Simulation summary

According to DFT (r2SCAN), GaAl3N4 (space group Cm) has a bulk modulus B of 208 GPa.
At the DFT (r2SCAN) level, PtZrO4 (space group Cmmm) shows a bulk modulus B of 235 GPa.
At the r²SCAN+U level, copper(II) tantalate (CuTa<sub>2</sub>O<sub>6</sub>) (space group P2<sub>1</sub>/c, monoclinic) shows a bulk modulus B of 189 GPa.
At the DFT (r2SCAN) level, MnIn (space group P4/mmm, tetragonal) shows a bulk modulus B of 75 GPa.
According to DFT (r2SCAN), SrScGe (space group P4/nmm) has a bulk modulus B of 45 GPa.
According to DFT (r2SCAN), Ba<sub>3</sub>Pd<sub>2</sub> (space group P-3m1, trigonal) has a bulk modulus B of 16 GPa.
According to r²SCAN+rVV10, BaBi<sub>2</sub>O<sub>4</sub> (space group P-1, triclinic) has a bulk modulus B of 40 GPa.
According to r²SCAN+rVV10, Sr<sub>2</sub>RuC<sub>18</sub>H<sub>18</sub>Br<sub>2</sub>Cl<sub>4</sub> (space group P-1, triclinic) has a bulk modulus B of 44 GPa.
At the DFT (r2SCAN) level, CsSrLaNi6P6 (space group P4/nmm) shows a bulk modulus B of 72 GPa.
At the DFT-LDA level, AgAuInSb (space group P3m1, trigonal) shows a bulk modulus B of 92 GPa.
According to DFT (r2SCAN), KHo2CuO4 (space group P-3m1) has a bulk modulus B of 105 GPa.
At the DFT (PBEsol) level, K2Au3 (space group Immm) shows a bulk modulus B of 41 GPa.